Simulation summary

Formula & Symmetry & Case & Method & Result & measured \\
\hline
S & I4/mmm & at 2 GPa & r2SCAN+rVV10 & theoretical E$_{gap}$ 0.00 eV & S (Fddd) at ambient pressure: band gap 2.5 eV \\
MgV2TaO6 & R3 & - & PBEsol & formation energy -2.48 eV atom⁻¹ & - \\